First-principles data

## Pt₂B in P6₃/mmc, no. 194, Ir-on-Pt substitution (IrPt), site fraction 1/16
r2SCAN results
substitutional energy: 0.30 eV

## Cu₂YMg in Fm3̄m, no. 225, La-on-Y substitution (LaY), site fraction 1/8
PBEsol results
substitutional energy: 0.31 eV

## Sn₃Ni₂, (0001)-oriented film, ~12 Å thick, outermost Sn replaced by Al
HSE12s results
remark: doubtful
near-Fermi-level density of states (DOS, window half-width ≈ 0.2 eV): 0.363 states/eV per atom

## Ge₂Si₁₀H₃, free-standing 2D crystal
HSE06 results
electron affinity χ: 3.56 eV

## Sn₃S₄Se₂ in R3, no. 146, free-standing 2D crystal, N = 3 layers
LAK results
remark: doubtful
VBM depth below vacuum: 6.28 eV

## SnPt₃ in P6₃/mmc, no. 194, (0001) facet, 4.6 Å thick layer
PET-OMat-S (machine-learned potential) results
γ_surf: 1.02 J/m²

## Mn4Al3Ga9 in P2/m
r2SCAN results
near-Fermi-level density of states (DOS, window half-width ≈ 0.4 eV): 0.192 states/eV per atom
spin polarization near the Fermi level: 17.28 %
largest atomic spin magnetic moment: 1.177 μB

## Sn2Pt2S7Te in Cm, neutral S vacancy (site 3 of 5), 24-atom cell, from the pure elements
mBEEF results
remark: doubtful: it includes the strain energy of another functional's geometry
E_form: 1.66 eV